DFT-r2SCAN run on alpha-quartz GeO2 in P3_121, H_i–N_O complex, charge +1, C1 symmetry, atom: the defect's N, with 1 H and 2 Ge as neighbours finished: Einstein frequency along the stiffest axis (all other atoms fixed) = 943 1/cm, ν̃_E (intermediate-stiffness axis, all other atoms fixed) = 733 1/cm, single-atom vibrational frequency in the softest direction with all other atoms frozen = 372 1/cm
DFT-HSE06 run on sapphire (Al2O3), O_i–Ga_Al complex, charge +1, spin 1/2, about C1 symmetry, nucleus: Ga with 5 O at 1.82 to 2.07 Å, part of the defect, 2.5 Å from the atom with the most spin (remark: the isotropic part lacks core polarization) finished: A_iso(⁶⁹Ga) = -11.0 MHz, anisotropic part (A∥ − a_iso)/2 of the ⁶⁹Ga hyperfine interaction = -0.74 MHz
PBEsol on HSE06 geometries run on wurtzite ZnO, Mg_Zn–Li_Zn complex, charge 0, spin 1/2, about Cs symmetry, nucleus: O with 4 Zn at 1.95 to 1.99 Å, 3.05 Å from the atom with the most spin, mean of 2 alike (remark: another electronic state than HSE06's) finished: ¹⁷O isotropic hyperfine coupling constant = -1.30 MHz, anisotropic part b of the ¹⁷O hyperfine interaction (A∥ = a_iso + 2b) = -6.25 MHz, ¹⁷O quadrupole coupling constant = -0.64 MHz, integrated spin magnetization in the atom's Voronoi volume = 0.037 electrons
DFT-r2SCAN run on amorphous In-Zn oxide (In:Zn = 1:5), In atom (bonded to 4 O and 1 H; to 5 O without the defect; 2.03 Å from the defect) at an O vacancy holding one H (charge +1; as H on metal; the missing O was bonded to 2 In and 2 Zn; nearest metals Zn at 2.0 Å, Zn at 2.0 Å, In at 2.2 Å, In at 2.9 Å and Zn at 3.2 Å) (remark: such values missed their lab check, which had only other elements; a learned potential made the glass) finished: indium-115 quadrupolar coupling C_Q = -313 MHz, electric field gradient asymmetry parameter = 0.76
rev-vdW-DF2 run on adsorbate layer of CH3O on Ni2Al3(10-11) with Al termination, in-plane cell area 1.21 nm² (remark: the surface itself rearranges) finished: work function at a coverage of 8.3 per nm² = 2.30 eV, Bader net charge per adsorbed species (mean) at 8.3/nm² = -0.95 e, work function at a coverage of 9.1 per nm² = 2.38 eV, Bader net charge per adsorbed species (mean) at 9.1/nm² = -0.93 e, work function at a coverage of 10.8 per nm² = 2.30 eV
LAK ΔSCF on r2SCAN geometries run on amorphous indium zinc oxide with an atomic In:Zn ratio of 2:1, hydroxyl's O at two interstitial H from a split H2 (charge 0) (remark: a learned potential made the glass) finished: mean O 1s core-level binding-energy shift over 4 sites (relative to the O mean in the defect-free film) = 1.76 eV, XPS binding-energy shift of O 1s from the oxygen average in the defect-free film (lowest value among 4 sites) = 1.32 eV, maximum ΔEB(O 1s) over 4 sites, referenced to the mean for O in the defect-free film = 2.09 eV, 1-standard-deviation spread of the O 1s XPS chemical shift over 4 sites = 0.32 eV
DFT-HSE06 run on a Si vacancy near the interface of SiO2 on 4H-SiC(1-100), 1.9 Å into the 4H-SiC from interface 1, at a site bonded to 4 C (remark: one site in one model) finished: total spin magnetization in charge state -3 = 1 μB, shortest C–C internuclear distance across the vacancy with defect charge q = -3 = 3.25 Å, Hirshfeld spin moment of the C atom carrying the most spin, charge state -3 = 0.56 μB
DFT-HSE06 run on t-phase ZrO2 (P42/nmc) with 18.8% Pr (cation-site basis) and 4.69% compensating O vacancies (O-site basis), unstressed, disorder represented by a single Zr26Pr6O61 quasirandom cell (remark: the same calculation in r2SCAN+rVV10 missed its lab check; the tetragonal cell is distorted, and is tetragonal only on average; nearer to cubic than to tetragonal) finished: mean static relative permittivity at constant strain = 31.1, smallest principal component of the clamped static dielectric tensor = 27.3, intermediate principal component of the static permittivity tensor (clamped) = 30.0, largest principal static dielectric constant at fixed strain = 35.9
HSE06 on r2SCAN geometries run on amorphous In-Ga-Zn oxide (In:Ga:Zn = 1:1:2), Zn atom (bonded to 4 O and 1 H; to 4 O without the defect; 2.18 Å from the defect) at interstitial H (charge -1; as H on metal; nearest metals Ga at 1.7 Å, Zn at 2.2 Å, In at 2.2 Å, Zn at 2.8 Å and In at 3.1 Å) (remark: such values missed their lab check; a learned potential made the glass; usually not the lowest form at this charge) finished: ⁶⁷Zn quadrupole coupling C_Q (eQV_zz/h) = 12.5 MHz
PBE0-D3(BJ)/SMD//B3LYP-D4 run on H3PO4-promoted aqueous-phase hydrolysis of the Ge-Si linkage in the Ge(OH)3-SiH3 cluster representing SiGe, direct reaction in 1 M etchant without forming an adduct, 3 extra explicit solvent waters (remark: this method missed its lab check; the change with temperature is unreliable; ωB97M-V's barriers for Ge and SiGe are far above those from measured etch rates) finished: decadic logarithm of the Eyring–Polanyi rate per bond in s⁻¹ at 80 °C with etchant at 1 mol dm⁻³ = -14.2, decadic logarithm of the Eyring–Polanyi rate per bond in s⁻¹ at 160 °C with etchant at 1 mol dm⁻³ = -11.0
LDA on r2SCAN+rVV10 geometries run on a shorted capacitor of polar (Pca21) ZrO2 (001) between Ti-ended TiN(111) electrodes, 8 cation planes thick, rock-salt TiN strained to fit the film, abrupt single-domain model, polarization counted from cubic fluorite, with 1/2 O removed for each outermost cation at its top interface, polarized away from the top interface (remark: not checked against measurements) finished: out-of-plane electric field E_film (negative if opposed to the polarization P) = -0.8 MV/cm
HSE06 on r2SCAN geometries run on a-In–Ga–Zn–O with cation ratio In:Ga:Zn = 1:2:1, O atom (bonded to 1 In, 1 Ga and 1 Zn; to 1 In, 2 Ga and 1 Zn without the defect; 3.39 Å from the defect) at interstitial H (charge -1; as H on metal; nearest metals Ga at 1.5 Å, Zn at 2.3 Å, Ga at 3.1 Å, Ga at 3.2 Å and Ga at 3.2 Å) (remark: such values missed their lab check; a learned potential made the glass; usually not the lowest form at this charge) finished: nuclear quadrupole coupling constant C_Q of ¹⁷O = 5.14 MHz